Compound & Symmetry & System & Method & Remark & Result \\
\hline
La₃Se₄Br & C2/m & - & DFT-PBEsol & - & average volume per atom 30.6 Å³ per atom \\
ZrNCl & - & sheet, +0.75% uniaxial strain in its plane, at right angles to a shortest lattice vector & DFT-r2SCAN & - & mean nearest-neighbour (NN) spacing 2.343 Å; thickness t measured between outermost atomic centres 6.218 Å; smallest first-neighbour distance of zirconium 2.137 Å; d_max from Zr to its first coordination shell 2.164 Å; lateral strain ε_lat (in-plane) -0.306 % \\
Ni-Cu-Sn compound Ni₃Cu₃Sn₂ & Pmm2 & - & DFT (LDA) & - & DOS near EF (about ±0.2 eV) 0.545 states/eV per atom \\
In₄BP₅ & Cm & -1% biaxial strain in the (001) plane & GFN1-xTB (tight binding) & - & strain energy per atom 1.530 meV per atom; average in-plane stress (σxx + σyy)/2 (tensile > 0) -1.061 GPa \\
monoclinic CoGe & - & -2.4% biaxial strain in the (001) plane, other dimensions held & PET-OMat-S (machine-learned potential) & - & strain energy per atom 18.09 meV per atom; average in-plane stress (σxx + σyy)/2 (tensile > 0) -9.631 GPa \\
copper indium gallium oxide (Cu₂InGaO₄) & P3̄m1 & on the lattice of Cu2InAlO4 & DFT-PBE & - & calculated min. direct gap 1.018 eV \\
scandium gallium oxide (ScGa₃O₆) & Cm & - & DFT (LDA) & - & electron band mass 0.30 m_e \\
Bi₂Te₂Se & - & free-standing 2D crystal, +0.75% biaxial strain in its plane & PBE+rVV10L & - & calculated energy band gap 0.84 eV \\
silver calcium oxide (Ag₂CaO₂) & C2/c & - & HSE06@PBE & - & calculated min. direct gap 2.442 eV \\
OsPSb & Pmn2₁ & - & DFT-PBE & - & average volume per atom 18.3 Å³ per atom \\
platinum selenide (PtSe₂) & - & free-standing 2D crystal, +0.5% uniaxial strain in its plane, at right angles to a shortest lattice vector & GFN1-xTB (tight binding) & without LO-TO splitting & highest-frequency Γ mode without LO–TO splitting 218 cm^-1 \\
tin silicide (SnSi₇) & Pm & +1.5% biaxial strain in the (100) plane & DFT-PBE & - & cell length a 6.501 Å; b-axis length 4.007 Å; lattice parameter c 6.956 Å; density 2.890 g cm⁻³; mean nearest-neighbour (NN) spacing 2.407 Å; smallest first-neighbour distance of silicon 2.345 Å \\